At the r²SCAN level, Hf3Ga2 (P4/mbm) shows a density of states within about 0.2 eV of the Fermi level of 0.998 states/eV per atom.
According to r²SCAN, RhCu4Al7 (Cmm2) (at 16 GPa) has a lattice constant a of 4.533 Å, a lattice constant b of 8.136 Å, a lattice constant c of 8.269 Å, a density of 5.946 g/cm³, a mean distance to the nearest neighbour of 2.359 Å and a mean distance from the Rh site to its first shell of neighbours of 2.326 Å.
According to HSE06, LiBSe$_{2}$ (I$\bar{4}$2d, no. 122) (-1.5% uniaxial strain along [001]) has a calculated smallest direct gap of 2.774 eV, a hole mass (harmonic mean over directions) of 0.371 m_e, a median energy of the optical transitions of 7.154 eV, an energy relative to the unstrained cell of 0.490 meV/atom and a uniaxial stress, positive in tension of -0.560 GPa.
At the LDA level, ZrSi$_{3}$ (Pm$\bar{3}$m, no. 221) shows a density of states within about 0.4 eV of the Fermi level of 0.497 states/eV per atom, a shear modulus (Hill average) of 46.67 GPa, a Young's modulus (Hill average) of 124.6 GPa, an elastic constant C11 of 173.0 GPa, an elastic constant C12 of 100.7 GPa and an elastic constant C13 of 109.6 GPa.